Simulation summary

* AuAg2Bi2 (space group Cmce, #64), under biaxial strain of +1.2% in the (100) plane: r²SCAN longest Ag bond length in the first coordination shell 3.012 Å, ε⊥ (normal to the (100) plane) -1.678 %
* CuAgCr2Ti2S8 (space group Imm2, #44), +3% [100] uniaxial strain: r²SCAN longest Ag bond length in the first coordination shell 2.431 Å, mean strain normal to the load axis -0.918 %
* Cu2AuAg (space group Pmm2, #25), under biaxial strain of +0.5% in the (001) plane: GGA-PBEsol longest Ag bond length in the first coordination shell 2.768 Å, ε⊥ (normal to the (001) plane) -0.543 %
* Ag4TeO5 (space group P-1, #2), under biaxial strain of +1% in the (010) plane: GGA-PBEsol longest Ag bond length in the first coordination shell 2.544 Å, ε⊥ (normal to the (010) plane) -1.081 %
* AgInCuSn (space group Pm, #6), at a pressure of 1.5 GPa: GGA-PBEsol longest Ag bond length in the first coordination shell 3.322 Å, volumetric strain -1.988 %
* MoAg (space group Cmmm, #65), +2% [001] uniaxial strain: GGA-PBEsol longest Ag bond length in the first coordination shell 3.012 Å, mean strain normal to the load axis -0.558 %
* AgMnO2 (space group Cmcm): GGA-PBEsol longest Ag bond length in the first coordination shell 2.080 Å
* Ag3Cu3Bi2 (space group Pmm2, #25), under biaxial strain of +1.5% in the (001) plane: GGA-PBE longest Ag bond length in the first coordination shell 3.236 Å, ε⊥ (normal to the (001) plane) -2.921 %
* Ag6Cu6Sn3Sb (space group Pmm2, #25): GGA-PBEsol longest Ag bond length in the first coordination shell 3.071 Å
* Ag2NiSn (space group Pmn21, #31): GGA-PBEsol longest Ag bond length in the first coordination shell 2.962 Å
* CoAgCu (space group Imm2): GGA-PBEsol longest Ag bond length in the first coordination shell 2.659 Å
* Na3Ag2Cl5 (space group C2/m, #12), +0.75% [001] uniaxial strain: GGA-PBE longest Ag bond length in the first coordination shell 2.818 Å, mean strain normal to the load axis -0.261 %